Calculated properties

PbLuCuSe<sub>2</sub>S [Cmcm] by DFT (r2SCAN) -> average volume of lead atoms by Bader partitioning 24.0 Å^3, average volume of lutetium atoms by Bader partitioning 13.9 Å^3, average volume of copper atoms by Bader partitioning 13.4 Å^3, average volume of selenium atoms by Bader partitioning 29.5 Å^3, average volume of sulfur atoms by Bader partitioning 24.3 Å^3